Compound, Symmetry, Functional, Bulk electronic density of states at E_F [states/(eV atom)]
Ru₂Al₃, #139, r2SCAN, 0.234